Simulation summary

1. GeTe [R3m], polar rhombohedral structure, in tension along [2-1-10], other stresses relaxed: r²SCAN distance between the Ge-Te neighbours that the load stretches most (at 0% tensile strain) 3.297 Å, distance between the Ge-Te neighbours that the load stretches most (at 1% tensile strain) 3.291 Å, distance between the Ge-Te neighbours that the load stretches most (at 2.5% tensile strain) 3.288 Å